DFT results

OFR2 run on vysotskite (palladium sulfide) (space group P42/m) finished: heat of formation = -0.4 eV per atom; vs experiment: formation enthalpy = -18 kcal/mol (298 K)
MS2 run on γ-CuBr (space group F-43m) finished: heat of formation = -0.1 eV per atom; vs experiment: formation enthalpy = -104.6 kJ/mol, or -0.5421 eV/atom (298 K)